First-principles data

nickel hafnium arsenide NiHfAs$_2$ [P4/nmm, tetragonal], (100) face, slab thickness = 5.7 Å
functional: PBEsol
E$_{surf}$: 1.5 J/m2

CaAs2 [Pnma], (010) surface, 9.4 Å film
functional: rSCAN
remark: doubtful: it includes the strain energy of another functional's geometry
E$_{surf}$: 0.5 J/m2

Pd$_2$In intermetallic [Pnma, orthorhombic], (001) face, slab thickness = 16.5 Å
functional: PBEsol
E$_{surf}$: 1.4 J/m2

GeSi$_6$C(11$\bar{2}$0) surface [R3m, rhombohedral], slab thickness = 5.5 Å
functional: HSE06
remark: doubtful: it includes the strain energy of another functional's geometry
E$_{surf}$: 1.3 J/m2

CaGa4 [I4/mmm], (100) surface, 10.8 Å film
functional: r²SCAN
E$_{surf}$: 0.7 J/m2

barium tin telluride BaSn$_2$Te$_3$ [P$\bar{1}$, triclinic], (010) face, slab thickness = 20.9 Å
functional: PET-OMAD-S (machine-learned potential)
E$_{surf}$: 0.3 J/m2

Mg$_3$La$_3$Au$_2$In intermetallic [P$\bar{6}$2m, hexagonal], (10$\bar{1}$0) face, slab thickness = 13.1 Å
functional: MS-B86bl
remark: doubtful: it includes the strain energy of another functional's geometry
E$_{surf}$: 1.0 J/m2

Lu$_2$Pt intermetallic [Pnma, orthorhombic], (001) face, slab thickness = 12.7 Å
functional: PET-OMat-S (machine-learned potential)
E$_{surf}$: 0.9 J/m2

NbNi3 [Pmmn], (001) surface, 13.5 Å film
functional: r²SCAN
E$_{surf}$: 2.6 J/m2

SrMgCu$_2$Ga$_2$ intermetallic [P$\bar{3}$m1, trigonal], (11$\bar{2}$0) face, slab thickness = 6.4 Å
functional: HSE06
remark: doubtful: it includes the strain energy of another functional's geometry
E$_{surf}$: 1.0 J/m2

In2S3 [R-3c], (10-10) surface, 3.8 Å film
functional: r2SCAN+D4
E$_{surf}$: 0.3 J/m2

Y2IrSi2 [C2/m], (010) surface, 4.2 Å film
functional: PET-OMAD-S (machine-learned potential)
E$_{surf}$: 1.7 J/m2

La3P2 [R-3m], (11-20) surface, 4.1 Å film
functional: r2SCAN+SOC
remark: doubtful: it includes the strain energy of another functional's geometry
E$_{surf}$: 0.9 J/m2

Ag3Cu [P4/nmm], (001) surface, 15.3 Å film
functional: r²SCAN
E$_{surf}$: 1.0 J/m2

ε-HFeO$_2$(100) surface, slab thickness = 8.3 Å
functional: PBEsol
remark: doubtful: two programs disagree under PBEsol
E$_{surf}$: 1.6 J/m2
measured: HFeO2 (lepidocrocite (γ), Cmcm): mean surface energy 0.62 J/m² (surface enthalpy, unhydrated surface)

zirconium telluride ZrTe$_2$ [C2/m, monoclinic], (001) face, slab thickness = 14.5 Å
functional: r²SCAN
E$_{surf}$: 0.9 J/m2

Ag$_3$Al$_4$ intermetallic [R$\bar{3}$m, rhombohedral], (11$\bar{2}$0) face, slab thickness = 5.9 Å
functional: r²SCAN
remark: doubtful: the cells may differ in a second way, such as a distortion that only some of them made, so their differences needn't come from the stated change
E$_{surf}$: 0.9 J/m2

Ga$_5$Al$_7$ intermetallic [C2/m, monoclinic], (100) face, slab thickness = 13.1 Å
functional: OFR2
remark: doubtful: it includes the strain energy of another functional's geometry
E$_{surf}$: 0.7 J/m2

Y$_4$CTe$_2$(001) surface [C2/m, monoclinic], slab thickness = 21.8 Å
functional: r2SCAN+SOC
remark: doubtful: it includes the strain energy of another functional's geometry
E$_{surf}$: 0.5 J/m2

SrTeF$_6$(100) surface [C2/m, monoclinic], slab thickness = 13.4 Å
functional: r²SCAN
E$_{surf}$: 0.1 J/m2

sodium copper chromium telluride Na$_2$Cu$_2$CrTe$_4$ [C2/m, monoclinic], (010) face, slab thickness = 4.0 Å
functional: r²SCAN
E$_{surf}$: 0.3 J/m2

In$_2$Al$_2$N$_3$P(11$\bar{2}$0) surface [P3m1, trigonal], slab thickness = 8.5 Å
functional: r²SCAN
E$_{surf}$: 0.4 J/m2

hexagonal YH3O3 [P63/m], (0001) surface, 7.0 Å film
functional: PBEsol
E$_{surf}$: 0.6 J/m2

Ba$_4$PBiO(100) surface [I4mm, tetragonal], slab thickness = 10.2 Å
functional: LDA
remark: doubtful: it includes the strain energy of another functional's geometry
E$_{surf}$: 0.6 J/m2